NiCuTe, (001) film, about 12 Å thick (on the ordered crystal's own axes), with Ag for the outermost Cu by DFT-PBEsol -> work function Φ 4.24 eV
Zr₈CN₂(0 0 1) surface in C2/m, #12, 9.7 Å slab by DFT-r2SCAN -> work function Φ 4.10 eV